Computed values

crystal & space group & case & method & result \\
\hline
B1 niobium monocarbide & - & at 3 GPa & WC & electronic density of states near the Fermi level (within about 0.2 eV) 0.357 states/eV per atom; mean magnitude of the group velocity on the Fermi surface 8.251 10⁵ m/s \\
Cd$_{2}$HgF$_{6}$ & Immm & -2% biaxial strain in the (100) plane & DFT-LDA & average electron effective mass 0.35 m_e \\